First-principles data

| crystal | functional | adatom–Pt bond length (shortest) at the lowest-barrier diffusion transition state [Å] | elevation above the unadsorbed surface's outermost atom at the activated state of the easiest hop [Å] | Bader charge at the saddle point of the lowest-barrier hop [e] | absolute Hirshfeld spin moment of the adatom at the saddle point of the easiest hop [μB] |
|---|---|---|---|---|---|
| rhodium adatom on platinum (111) | r²SCAN+rVV10 | 2.47 | 1.86 | 0.31 | 1.48 |